{"compound": "bismuth aluminum oxide (BiAlO₃)", "space_group": "R3m, #160", "method": "r2SCAN meta-GGA", "remark": "without LO-TO splitting", "ω_max(Γ) [cm^-1]": 663}
{"compound": "samarium zirconate", "space_group": "Fd3̄m, #227", "method": "r2SCAN meta-GGA", "remark": "without LO-TO splitting", "ω_max(Γ) [cm^-1]": 763}